- In5GaAs2Sb4 (Cm), Ti substitutional on In (site 2 of 5), 1 out of 15: HSE06 (remark: doubtful: a hybrid seldom loses a moment, so this one has probably kept a false state from its start) computed widest gap near the Fermi level 0.473 eV, computed gap between filled and empty levels 0.000 eV, net spin moment of the cell 0.000 μB, largest spin moment on one atom 0.000 μB
- Y2PbTe4 (P-1): HSE06 computed widest gap near the Fermi level 1.153 eV, computed gap between filled and empty levels 1.153 eV
- Sn4Ge4SSe7 (Pm), neutral Ge vacancy (site 3 of 3), 32 atoms per supercell: HSE06 (remark: doubtful: the run may have ended in a false, metastable or unconverged electronic or spin state) computed widest gap near the Fermi level 1.151 eV, computed gap between filled and empty levels 0.000 eV
- ringwoodite (magnesium orthosilicate): DD-r2SCANH computed widest gap near the Fermi level 9.185 eV, computed gap between filled and empty levels 9.185 eV [measured: Mg2SiO4 (forsterite, Pnma): band gap = 8.7 eV (300 K, normal-incidence specular reflectance)]